AgCu2Al4 (space group No. 65), same cell size and shape as RhCu2Al4 / PBEsol / density of states N(E) averaged over approximately EF ± 0.2 eV: 0.276 states/eV per atom
In3Te4 (space group No. 166), +1.5% [0001] uniaxial strain / r2SCAN / density of states N(E) averaged over approximately EF ± 0.2 eV: 0.190 states/eV per atom
Nb5Te2 (space group No. 139), +2% (001) biaxial strain / LDA / density of states N(E) averaged over approximately EF ± 0.2 eV: 0.875 states/eV per atom
Mn2SeTe (space group Pmmn) / PBEsol (remark: not the ground state) / density of states N(E) averaged over approximately EF ± 0.2 eV: 0.677 states/eV per atom / spin polarization near the Fermi level: -31.28 % / maximum local spin moment: 3.839 Bohr magnetons